{"formula": "MgIn2SnAs4", "sg": "I-42m, #121", "case": "P = 1 GPa", "xc": "MACE-MPA-0+D3(BJ) (machine-learned potential)", "min. optical phonon freq. at Γ (imag. as negative) [1/cm]": 45.41}